Crystal & Symmetry & System & Method & E_form [eV/atom] \\
\hline
In2Ti4N3 & R-3m & no spin & DFT (r2SCAN) & -1.39 \\
magnetoplumbite-type SrGa12O19 & - & - & hybrid DFT (HSE06) & -2.03 \\